DFT results

chalcopyrite BeSnP2; derived from HSE06, and from the study of doping limits (r2SCAN, against HSE06's band edges); Fermi energy range ΔEF between the two doping limits 1.73 eV
Ga2Sn2S5 (Pna2_1, no. 33); derived from HSE06, and from the study of doping limits (r2SCAN, against HSE06's band edges); Fermi energy range ΔEF between the two doping limits 1.31 eV
Zn3Al6SiP4Se8 (I-42m, no. 121); derived from HSE06, and from the study of doping limits (r2SCAN, against HSE06's band edges); Fermi energy range ΔEF between the two doping limits 0.90 eV
ZnTiN2 (P21); derived from HSE06, and from the study of doping limits (r2SCAN+rVV10, against HSE06's band edges); Fermi energy range ΔEF between the two doping limits 0.67 eV
TbMgAlTe4 (Pnma); derived from HSE06, and from the study of doping limits (r2SCAN+rVV10, against HSE06's band edges); Fermi energy range ΔEF between the two doping limits 0.66 eV
Mg30HgZnSe31 (Pm, no. 6); derived from HSE06, and from the study of doping limits (r2SCAN+rVV10, against HSE06's band edges); Fermi energy range ΔEF between the two doping limits 0.61 eV
CuAlGe2N4 (Pc, no. 7); derived from HSE06, and from the study of doping limits (r2SCAN, against HSE06's band edges); Fermi energy range ΔEF between the two doping limits 0.87 eV
MgSc8(SH)6Se2S8 (C2, no. 5); derived from HSE06, and from the study of doping limits (r2SCAN, against HSE06's band edges); Fermi energy range ΔEF between the two doping limits 0.53 eV
Hg2ZnSe3 (Cc, no. 9); derived from HSE06, and from the study of doping limits (r2SCAN+rVV10, against HSE06's band edges); Fermi energy range ΔEF between the two doping limits 1.34 eV
ZnGa2TeSe3 (P1, no. 1); derived from HSE06, and from the study of doping limits (r2SCAN+rVV10, against HSE06's band edges); Fermi energy range ΔEF between the two doping limits 0.99 eV
AgZn6AlTe2S6 (Cm, no. 8); derived from HSE06, and from the study of doping limits (r2SCAN, against HSE06's band edges); Fermi energy range ΔEF between the two doping limits 0.43 eV
Ag2HgSiTeSe3 (Cm, no. 8); derived from HSE06, and from the study of doping limits (r2SCAN+rVV10, against HSE06's band edges); Fermi energy range ΔEF between the two doping limits 0.38 eV